{"compound": "CoBa2N2", "space_group": "C2/m, monoclinic", "method": "DFT (PBEsol)", "frequency of the lowest Γ-point optical mode (negative values denote imaginary frequencies) [cm⁻¹]": 65.85}
{"compound": "NiRuMo2", "space_group": "I4/mmm, tetragonal", "method": "PET-OMat-S (machine-learned potential)", "frequency of the lowest Γ-point optical mode (negative values denote imaginary frequencies) [cm⁻¹]": 155.5}